Computed values

r2SCAN predicts that In (R-3m) has a colour CIELAB (L*) of 97, a colour CIELAB (a*) of 0.00, a colour CIELAB (b*) of 0.00 and a colour CIELAB (C*) of 0.00. r2SCAN gives CaLaRh2Al (Imm2) a colour CIELAB (L*) of 74, a colour CIELAB (a*) of 2, a colour CIELAB (b*) of -1 and a colour CIELAB (C*) of 2.